Q: What does PET-OMat-S+D3(BJ) (machine-learned potential) give for In2Ga2S2TeSe in P31m?
A: The cell volume per atom is 27 A^3/atom.